First-principles data

We ran HSE06 on Ni8PtPdCo2 (C2/m) (remark: doubtful) and found that its energy of mixing from CoPdNi4 and CoPtNi4 in the Cmmm structure is -25.92 meV/atom.